Calculated properties

Within r2SCANh, the sodium copper vanadium sulfide NaCu₂VS₄ [No. 111] (+1.2% uniaxial strain along [110]) is found to have a calculated min. direct gap of 2.000 eV.